Calculated properties

Task: estimate the DFT-r2SCAN result for rhombohedral Au3AsSe3 (#161).
Answer: CBM effective mass 0.28 m_0

Task: estimate the WC result for orthorhombic C4H16Cl6N2Pt (#71) (-2.4% [100] uniaxial strain, lateral dimensions fixed) (remark: doubtful).
Answer: CBM effective mass 2.38 m_0

Q: What does DFT-r2SCAN give for triclinic Au3AlO6 (#2) (remark: doubtful)?
A: The CBM effective mass is 1.13 m_0.

Q: What does DFT-PBEsol give for monoclinic HgCd2Mg3Te6 (#8) (+3% uniaxial deformation along [100])?
A: The CBM effective mass is 0.10 m_0.

Task: estimate the DFT (LDA) result for monoclinic AlBNP (#12) (under 5 GPa).
Answer: CBM effective mass 0.47 m_0

Q: What does TASK give for triclinic C6H8O4 (#1) (under 1 GPa) (remark: doubtful)?
A: The CBM effective mass is 2.79 m_0.

Q: What does DFT-r2SCAN give for trigonal SnSeO (#144) (-1% biaxial strain parallel to (0001))?
A: The CBM effective mass is 0.28 m_0.

Q: What does r2SCAN+rVV10 give for trigonal SnTiZrS6 (#156) (remark: doubtful)?
A: The CBM effective mass is 0.95 m_0.

Q: What does DFT-PBEsol give for cubic Bi2Si2O7 (#227)?
A: The CBM effective mass is 0.37 m_0.

Q: What does DFT-r2SCAN give for a two-dimensional crystal of NpI3?
A: The CBM effective mass is 1.14 m_0.

Task: estimate the LAK result for tetragonal Si3Ge2Sn (#119).
Answer: CBM effective mass 0.30 m_0

Q: What does rVV10 give for triclinic C14H12Ag2F6N4O4 (#2) (remark: doubtful)?
A: The CBM effective mass is 5.14 m_0.

Q: What does DFT-PBEsol give for tetragonal InCs2H5 (#123)?
A: The CBM effective mass is 0.39 m_0.

Task: estimate the mBJ result for rhombohedral GaInMgSiO6 (#146).
Answer: CBM effective mass 0.39 m_0

Q: What does DFT-r2SCAN give for LaLuO3 (Pnma) (-3.6% biaxial strain in the (100) plane, other dimensions held) (remark: doubtful)?
A: The CBM effective mass is 1.78 m_0.

Task: estimate the HSE06+D3(BJ) result for rhombohedral As (#166).
Answer: CBM effective mass 0.38 m_0

Q: What does DFT-PBEsol give for Ba3ZrTi2O9 (Pmm2) (+3% biaxial strain in the (010) plane)?
A: The CBM effective mass is 0.79 m_0.

Task: estimate the HLE17 result for hexagonal delafossite CuScO2 (+1.5% [0001] uniaxial strain, lateral dimensions fixed).
Answer: CBM effective mass 0.73 m_0

Task: estimate the rVV10 result for monoclinic C5H5FIN (#11) (remark: doubtful).
Answer: CBM effective mass 2.02 m_0

Task: estimate the DFT-HSE06 result for rhombohedral PbGa2BaO6 (#148).
Answer: CBM effective mass 0.38 m_0

Q: What does DFT-PBEsol give for cubic PdRb2H6 (#225) (-0.5% biaxial strain parallel to (001)) (remark: doubtful)?
A: The CBM effective mass is 0.71 m_0.

Q: What does DFT-PBEsol give for Rb2NiBrCl2I (Amm2) (on the lattice of Rb2PdBrCl2I) (remark: doubtful)?
A: The CBM effective mass is 0.99 m_0.

Q: What does DFT-r2SCAN give for Na3TaF8 (C2/c) (+1% biaxial strain in the (100) plane) (remark: doubtful)?
A: The CBM effective mass is 7.47 m_0.

Task: estimate the HSE06+D3(BJ) result for C16H10ZnN4S4 (C2) (-1% biaxial strain in the (010) plane).
Answer: CBM effective mass 2.31 m_0

Task: estimate the TASK result for tetragonal ZrBaN2 (#129) (remark: doubtful).
Answer: CBM effective mass 0.34 m_0

Q: What does DFT (LDA) give for tetragonal CuPS3 (#136) (remark: doubtful: the result may have an error that comes from the set-up or the analysis)?
A: The CBM effective mass is 1.80 m_0.

Task: estimate the DFT-PBEsol result for tetragonal Hf2Ba3S7 (#139) (applied [110]–[001] shear of +1.2%).
Answer: CBM effective mass 0.23 m_0

Task: estimate the LAK result for tetragonal Al2CuAgS4 (#121).
Answer: CBM effective mass 0.28 m_0

Task: estimate the DFT-r2SCAN result for Ga4AlSb5 (Cm).
Answer: CBM effective mass 0.03 m_0

Task: estimate the DFT-PBEsol result for rhombohedral ordered Na0.5Li0.5CaBr3 (#146).
Answer: CBM effective mass 0.33 m_0

Task: estimate the r2SCAN+D3(BJ) result for triclinic C14H12O8S4 (#2) (+1.2% uniaxial deformation along [100]) (remark: doubtful: the result may have an error that comes from the set-up or the analysis).
Answer: CBM effective mass 3.27 m_0

Q: What does DFT (LDA) give for trigonal ordered In0.75Ga0.25Se (#156) (-2.4% uniaxial deformation along [11-20])?
A: The CBM effective mass is 0.08 m_0.